DFT results

Q: What does rVV10 give for ordered GeS0.25Se0.75 [Pm]?
A: The hole mass (harmonic mean over directions) is 0.636 m_e.

Task: estimate the DFT-PBE result for GaN4Sc2Y [I4/mmm].
Answer: hole mass (harmonic mean over directions) 0.415 m_e